Within r2SCAN with HSE06 band edges, a W-on-Zn antisite in WZnN2 (P63/mmc) (remark: further charges may be stable) is found to have a number of unpaired electrons (q = +2) of 2, a number of unpaired electrons (q = +1) of 3 and a number of unpaired electrons (q = -1) of 1. Within r²SCAN, Na in an interstitial position in quartz (silica) (P3221) (remark: the host may rearrange around Na_i(-1)) is found to have a metastable acceptor level (-/0) above E_v of 5.37 eV. Within r²SCAN, a self-trapped hole (STH) in rhombohedral tricalcium silicate (remark: The perfect crystal gains by a distortion that a defect or a carrier set off in another calculation, so it is probably unstable at 0 K, and these numbers are for the undistorted form) is found to have an E_ST of 1.07 eV, a height of the level above the top of the valence band of 2.32 eV and an energy cost of the lattice distortion of 1.25 eV. Within HSE06, interstitial Ge in Bi2GeO5 (Cmc21) (remark: further charges may be stable) is found to have an emission bandwidth at room temperature for hole capture by a center of charge +3 of 0.73 eV. A (0001) slab of Ta6Mg3O11 (P-3m1) (top layer half a plane of Mg, then Mg and 3 O) was studied in r²SCAN, where its vacuum work function equals 3.32 eV. Gd replacing Zn in Ga3ZnON3 (P1) (site 1a at 0.66 0.84 0.75) was studied in HSE06 (remark: further charges may be stable; 4f levels left out), where its donor level (0/+) above E_v equals 2.58 eV and its donor level (0/+) below E_c equals 0.03 eV. Within r²SCAN, a statistically disordered mixed crystal of GdAl0.125Ga0.875O3 (Pnma) is found to have a mixing enthalpy of 2.7 meV per atom, an interaction parameter Ω of 0.123 eV per shared site, a net spin magnetization of 0.00 μB/atom, a ρ_calc of 8.05 g/cm3 and a volume expansion relative to Vegard's rule of 0.1 %. Within r2SCAN with HSE06 band edges, an Ag vacancy in magnesium silver antimonide (MgAgSb) (I-4c2) (site 4a at 0 0 0.25, in the growth that favours it most) is found to have a charge-state 0 formation energy (E_F at the VB maximum) of 0.18 eV and a charge-state -1 formation energy (E_F at the VB maximum) of 0.18 eV.